crystal; space group; case; theory; remark; result
Al2O3; R-3c; corundum-type structure, in uniaxial strain normal to (0001), lateral lattice held; r2SCAN; past the first instability in r2SCAN; "strain energy (at 15% tensile strain) 257.1 meV/atom; strain energy (at 18% tensile strain) 354.4 meV/atom; strain energy (at 21% tensile strain) 454.3 meV/atom"
non-crystalline InGaZnO4 carrying 6.9 OH per nm² of surface; -; "Ru atom (in a molecule with no bond to the surface; bonded to 10 C) of intact adsorbed Ru(EtCp)2, coverage 0.86 per nm²"; r²SCAN+rVV10; "one small patch, and a learned potential made the glass; the surface is metastable, as it has a lower form"; "shortest bond length Ru-C 2.17 Å; longest bond length Ru-C 2.21 Å; height above the adsorbate-free surface's top heavy atom 2.0 Å"
polar orthorhombic (Pca21) Hf0.5Zr0.5O2 with Ge on 9.38% of the cation sites; -; stress-free, one quasi-random Zr15Hf14Ge3O64 cell; HSE06; "not checked against measurements; the polar phase is strongly distorted"; theoretical band gap (counting any defect levels) 5.7 eV
Ni2Al3; P-3m1; off-center O on the Al site, the 1a Al site; PBEsol + defect scattering theory; not checked against measurements; residual resistivity in the dilute limit (averaged over directions) 27.4 μΩ cm per at.%
reaction acac* → CH3C(O)CHC(CH2)O* + H* on Si-terminated PtSi(011) (axes b < a < c); -; acac: acetylacetonate; harmonic transition-state theory on r²SCAN+rVV10//rev-vdW-DF2; the same calculation in rev-vdW-DF2 missed its lab check on barriers; "log10 of the forward rate constant in s⁻¹ (200 °C) 9.1; log10 of the forward rate constant in s⁻¹ (300 °C) 9.5; log10 of the forward rate constant in s⁻¹ (400 °C) 9.9; log10 of the backward rate constant in s⁻¹ (300 °C, per site at unit coverages) 3.5"
amorphous InGaO_x (In/Ga = 1/1); -; "O atom (neighbours Ga at 1.88 Å (which has 3 O), In at 2.12 Å (6 O), In at 2.17 Å (6 O); 3.1 Å from the defect) at an O vacancy (charge 0; the missing O was bonded to 1 In and 2 Ga; nearest metals Ga at 1.5 Å, Ga at 1.6 Å, In at 2.3 Å, In at 3.5 Å and Ga at 3.6 Å)"; LAK on r²SCAN geometries; "such values missed their lab check; a learned potential made the glass; includes a lasting rearrangement of the glass"; "quadrupole coupling C_Q of ¹⁷O 4.67 MHz; field-gradient asymmetry η 0.75"
gas-phase dissociative ionization e⁻ + RuCpCl(CO) → RuCpCl + CO⁺ + 2 e⁻; -; -; PBE0-D3(BJ)//ωB97X-D3(BJ); not checked against measurements; thermochemical threshold energy at 0 K 15.63 eV
amorphous In-Ga-Zn oxide (In:Ga:Zn = 3:1:1); -; "Zn atom (bonded to 4 O; 3.43 Å from the defect) at an O vacancy (charge 0; the missing O was bonded to 1 In and 3 Zn; nearest metals In at 1.2 Å, Zn at 2.0 Å, Zn at 2.4 Å, Zn at 2.8 Å and Zn at 3.3 Å)"; r2SCAN; "not checked against measurements; a learned potential made the glass; with the core hole its sign may differ"; "initial-state Zn 1s binding-energy shift (relative to its element's mean in the defect-free film) 0.39 eV; initial-state Zn 1s binding-energy shift (relative to the same atom without the defect) 0.49 eV"
gas-phase dissociative ionization e⁻ + MoCl5(NHtBu) → MoCl4(NHtBu) + Cl⁺ + 2 e⁻; -; -; B2GP-PLYP-D3(BJ)//ωB97X-D3(BJ); "not checked against measurements; the neutral has a lower form"; thermochemical threshold energy at 0 K 14.50 eV
m-HfO2; -; As_O, on the O site with 3 Hf neighbours at a mean 2.08 Å, net spin 1 μB at charge 0 and 0 μB at charge -1; HISS; "one charge is never the lowest (negative U); the host also self-traps holes; such values missed their lab check"; "vertical emission energy if radiative (hole capture at charge -1) 3.10 eV; vertical photoionization energy (hole release from charge 0) 5.09 eV"
V_O defect in the interface region of Al2O3 on Al0.25Ga0.75N(0001); -; 4.8 Å into the amorphous Al2O3 from interface 1, the Ga face, (0001), of Al0.25Ga0.75N against Al2O3, at a site bonded to 3 Al; HSE06; one site in one model; "net spin moment (charge state 0) 0.00 μB; shortest distance across the vacancy, Al-Al (charge state 0) 2.66 Å"
Cu; Fm-3m; substrate-free layer, 0.72 nm thick, parallel to the (100) plane, 4 atomic layers; r2SCAN; this method missed its lab check on elements' work functions; work function 4.54 eV
CoSi2(111) (bare, Si-Co-Si termination); -; reacted H2 (split into 2 × H (on Co and Si)), coverage 0.91 per nm²; r²SCAN on r²SCAN+rVV10 geometries; other products may be lower; work function with the adsorbate 5.15 eV
polar orthorhombic (Pca21) Hf0.5Zr0.5O2 with Y on 6.25% of the cation sites and compensating vacancies on 1.56% of the O sites; -; (001) film at -1% biaxial strain, one quasi-random Hf15Zr15Y2O63 cell, uniform polarization reversal with the polar and spacer layers swapping roles; LDA; not checked against measurements; "switching barrier 44.2 meV per formula unit; energy of the reversed state relative to the start, with the dopants left in place 21.7 meV per formula unit; spontaneous polarization (half the charge switched along c) 53.3 μC/cm²"
amorphous Si42C10O64 cell representing H-free SiOC with 9 at.% C; -; one NO molecule, at one cell's bottleneck, in a ring of 6 Si, 1 C and 5 O atoms, centred 1.6 Å from the nearest atom of the undisturbed glass, closest contact O to O 2.27 Å; r²SCAN+rVV10; "not checked against measurements; the glass is a bond-switching model; the search can miss sites where the gas takes an electron or reacts"; "barrier to permeation (highest point of the easiest path through the glass, relative to the free gas) 2.05 eV; barrier to diffusion (highest point of the easiest path through the glass, relative to the lowest site) 2.43 eV; zero-point correction to the barrier to permeation 0.07 eV"
4H-SiC; P63mc; F_i–Si_C complex, 4H polytype, charge +1, Cs symmetry, local vibrational mode: the highest of 2, in a phonon gap; RPBE at r²SCAN's lattice; its lab check passed, but had no case like this; harmonic wavenumber 697 cm-1
amorphous SiO2 with 4.1 OH per nm²; -; "reaction APTES → C9H22NO3Si* + H* (by N-H scission, opening one of the surface's Si-O bonds; APTES = (3-aminopropyl)triethoxysilane), 1.45 nm² cell"; HSE06-D3(BJ)//r²SCAN+rVV10; "r2SCAN+rVV10 missed its lab check on barriers; a lower path may exist; one patch of a glass that a learned potential made; the slab has a lower form"; "activation barrier (from the adsorbed state) 1.21 eV; transition-state energy (relative to the separated reactants) -0.61 eV"
Pca2₁ ZrO2 with In on 3.12% and Nb on 3.12% of the cation sites; -; stress-free, one quasi-random Zr30InNbO64 cell; LDA; -; "mean static permittivity (at fixed strain) 24.8; static permittivity along the long axis a (at fixed strain) 21.6; static permittivity along b (at fixed strain) 27.1; static permittivity along the polar axis c (at fixed strain) 25.8"
HCl adsorbed on the O-precovered (10.4 nm⁻²), Ni/Si-terminated NiSi(111) surface; -; 1.16 nm² cell; optB88-vdW//rev-vdW-DF2; "the same calculation in rev-vdW-DF2 missed its lab check on clean surfaces; the surface itself rearranges; the layer rearranges into a lower form than its reference; the layer has a lower arrangement that the search missed; the search may have missed a lower arrangement of the layer; may include a further rebuilding of the surface"; adsorption energy (negative if bound) -0.34 eV
reaction CCHCHCHC(C)CHC* + O* → CCHC(C)CHCCHC* + OH* on the Ru(10-11) surface; -; -; rev-vdW-DF2; -; "C-H distance in the transition state (breaking bond) 1.43 Å; H-O distance in the transition state (forming bond) 1.38 Å; magnitude of the transition state's imaginary frequency (rigid slab) 1575 cm-1; net Bader charge on the adsorbate in the transition state -2.47 e; zero-point correction to the forward barrier -0.17 eV"
In_i in amorphous Si3N4; -; charge +1, mean over cells; r2SCAN; "a learned potential made the glass; the guest binds to a flaw of the glass in some cells"; "Bader charge of In (at the start of migration) 0.90 e; net spin moment (at the start of migration) 0 μB; distance from In to its nearest atom (at the start of migration) 2.30 Å; strain energy of the glass (at the start of migration) 1.34 eV"
the reaction Ru(EtCp)* + H* → Ru* + EtCpH* on Al-terminated RuAl(100); -; EtCpH: 1-ethylcyclopentadiene; optB88-vdW//rev-vdW-DF2; "the same calculation in rev-vdW-DF2 missed its lab check; the saddle is only one stage's, and another may be higher; a much lower path may exist; DFT didn't follow the whole path"; activation barrier from the separately adsorbed reactants 2.59 eV
amorphous In-Ga-Zn oxide (In:Ga:Zn = 5:1:3); -; "Zn atom (bonded to 4 O; 3.98 Å from the defect) at an O vacancy holding two H (charge +2; as one H on metal and a hydroxyl; the missing O was bonded to 3 In and 1 Zn; nearest metals In at 2.0 Å, In at 2.5 Å, In at 2.6 Å, Zn at 2.6 Å and In at 3.6 Å)"; LAK on r²SCAN geometries; "such values missed their lab check; a learned potential made the glass"; quadrupole coupling C_Q of ⁶⁷Zn 18.8 MHz
monoclinic (P21/c) HfO2 with Ce on 12.5% of the cation sites, with the dopants filling adjacent cation planes in turn, normal to the polar phase's a axis; -; stress-free, Hf28Ce4O64 cell; r²SCAN+rVV10; not checked against measurements; mean optical permittivity 4.87